Simulation summary

According to RPBE, Y₃Pd(010) [Pnma] has a DFT-RPBE adsorption energy E_ads of H of -0.994 eV, a *CO adsorption energy ΔE from RPBE of -2.45 eV and a relative adsorption energy Ead(H) − Ead(CO) at the RPBE level of 1.45 eV.
At the RPBE level, Hf₂ZrGe₂(211) [P4/mbm] shows a DFT-RPBE adsorption energy E_ads of H of -1.06 eV.